Computed values

Within DFT-r2SCAN, a nearest-neighbor Ta_Zr–H_i pair in monoclinic zirconia (space group P2_1/c) (charge 0, atom: Ta with 1 H at 1.75 Å and 7 O at 1.96 to 2.31 Å, part of the defect) is found to have a ground-state q_Bader(Ta) of 2.77 e.

Within DFT-r2SCAN, a Ta atom (bonded to 1 H at 1.75 Å and 5 N at 2.13 to 2.34 Å; bonded to the added H; 4.5 Å into the electrode from the electrode's other outer plane) at interstitial H (3.2 Å into the electrode from the electrode's outer plane) in a stack of TaN(001)/amorphous HfO2/TaN(001) with an excess of 4.8 O atoms nm⁻² (remark: one small model of the interface; the stack has a lower, rebuilt form) is found to have a Bader partial charge q of tantalum (ground state) of 1.62 e.

A Ta atom (bonded to 1 O at 2.08 Å, 5 N at 2.13 to 2.36 Å and 1 F at 2.18 Å; bonded to the added F; in the electrode's outer plane) at interstitial F (2.0 Å into the amorphous Al2O3 from the electrode's outer plane) in a stack of amorphous Al2O3 between TaN(001) electrodes with 4.8 more O per nm² was studied in DFT-r2SCAN (remark: one small model of the interface; the stack has a lower, rebuilt form), where its Bader partial charge q of tantalum (ground state) equals 2.24 e.

Within DFT-r2SCAN, the point defect Ta_Al in platinum dialuminide (PtAl2) (space group Fm-3m) is found to have a partial charge on tantalum from Bader analysis of 1.49 e, a Ta magnetic moment of 0 Bohr magnetons, a defect relaxation volume of 5.3 Å3, a minimum Ta-Pt distance of 2.57 Å and a minimum Ta-Al distance of 3.00 Å.

Within DFT-r2SCAN, tantalum interstitial in amorphous Al2O3 (for q = +3, averaged over cells with only the lowest-energy site of each counted) (remark: a learned potential made the glass) is found to have a Bader partial charge of tantalum of 2.09 e and a total magnetization of 1 Bohr magnetons.

Within r2SCAN on r2SCAN+rVV10 geometries, a surface Ta atom (bonded to 5 N, and to Cl of the adsorbate; 0.6 Å below the adsorbate-free surface's top heavy atom; one of 3 alike) beside intact adsorbed SiCl4 on TaN(100) (cubic, clean, distorted) (adsorbate coverage of 0.65 per nm²) (remark: the thin slab distorts; the surface is metastable, as it has a lower form; partly dissociated, with a bond stretched by over 18%; at best metastable, as a reacted form is lower) is found to have a ground-state partial charge on Ta from Bader analysis of 1.88 e, a Bader charge on Ta in the core-hole state, including the charge of the hole of 1.39 e and a CLS_max − CLS_min for Ta 4f7/2 over like atoms (initial state) of 0.23 eV.

Within r2SCAN on r2SCAN+rVV10 geometries, a surface Ta atom (bonded to H and 10 Ta, and to C of the adsorbate; 0.1 Å above the adsorbate-free surface's top heavy atom; one of 4 alike) beside reacted Pt(MeCp)Me3 (split into C8H13Pt (on Ta) and CH3 (on Ta)) on adsorbate-free Ta(110) (adsorbate coverage of 0.81 per nm²) (remark: other products may be lower) is found to have a ground-state partial charge on Ta from Bader analysis of 0.16 e, a Bader charge on Ta in the core-hole state, including the charge of the hole of -0.57 e and a CLS_max − CLS_min for Ta 4f7/2 over like atoms (initial state) of 0.09 eV.